* GaP in P42/mnm, (001) surface, 7.7 Å film: HSE12 IP 6.12 eV; vs expt.: GaP (F-43m): ionisation energy = 5.83 eV (photothreshold)
* HfZr2S6, atomically thin sheet: LDA IP 6.60 eV
* Sr2CuP2O8(001) surface in C2/m, 6.3 Å film: optB88-vdW (remark: not the ground state) IP 5.39 eV
* GaVO4 (gallium orthovanadate) in C2/m, (001) facet, 6.2 Å film: PBEsol IP 7.00 eV
* PdP2S6 in C2, atomically thin sheet, 1 layer: LDA IP 6.14 eV
* LiScAuAl in F-43m, (110) surface, 4.5 Å film: HSE06 IP 3.15 eV
* BeZnS2(110) surface in I-42d, 3.6 Å film: r²SCAN IP 6.83 eV
* ScO2 (scandium dioxide) in C2/m, (010) facet, 10.1 Å film: HSE06 IP 5.58 eV
* MgCdZnTe3(010) surface in Cm, 4.5 Å film: r²SCAN IP 5.82 eV
* ZrTeS4, sheet: r²SCAN IP 6.23 eV
* Li5CuO4(100) surface in C2/m, 4.5 Å film: TM IP 5.56 eV
* Sn2GeS2Se4 in C2/m, atomically thin sheet, 1 layer: HISS IP 6.75 eV
* AgPbSeF(100) surface in P4/nmm, 6.1 Å film: HSE06 IP 4.71 eV
* CoSBr in C2/m, atomically thin sheet, 1 layer: vdW-DF3-opt2 IP 5.81 eV
* W3MoS4Te4 in Cm, atomically thin sheet, 2 layers: optB88-vdW IP 5.05 eV
* Pb3Se2Te in P2/m, (110) surface, 3.8 Å film: HSEsol IP 4.61 eV
* MgZn2S2Te(100) surface in Imm2, 4.0 Å film: HISS IP 6.15 eV
* HfS2 (hafnium(IV) sulfide) in R-3m, atomically thin sheet, 1 layer: r2SCAN+rVV10 IP 6.71 eV
* Be2Y2SiO7(100) surface in P-421m, 7.3 Å film: PBEsol IP 5.79 eV
* SrPb2F6(001) surface in Immm, 6.2 Å film: rev-vdW-DF2 IP 6.21 eV
* PbGeI4 in C2/m, sheet, 3 layers: HISS+SOC IP 6.64 eV
* RbAuSeS2(100) surface in C2/c, 9.1 Å film: r²SCAN (remark: doubtful: the cells may differ in a second way, such as a distortion that only some of them made, so their differences needn't come from the stated change) IP 4.91 eV
* InAlPSb(11-20) surface in P3m1, 6.3 Å film: r²SCAN IP 5.28 eV
* MgZn2Te3(100) surface in I-4m2, 10.9 Å film: MS0 IP 5.52 eV
* MgPb2I6 in C2/m, sheet, 3 layers: vdW-DF-C09 IP 6.17 eV
* Rb2MgHF3(100) surface in Immm, 10.1 Å film: LDA IP 4.81 eV
* GaAlSe3 in Cmc21, atomically thin sheet, 3 layers: r2SCAN+D4 IP 6.28 eV
* MgHgS2(010) surface in Pmc21, 14.0 Å film: TASK IP 6.52 eV
* K3F2Br(100) surface in Immm, 10.7 Å film: WC IP 4.50 eV
* Cd4HgSe5(11-20) surface in R3m, 4.3 Å film: LDA IP 5.95 eV
* Sn2SSe in Pmc21, sheet, 2 layers: LDA (remark: doubtful) IP 4.73 eV
* AcTlSe2(11-20) surface in R-3m, 6.8 Å film: HSE06 IP 4.25 eV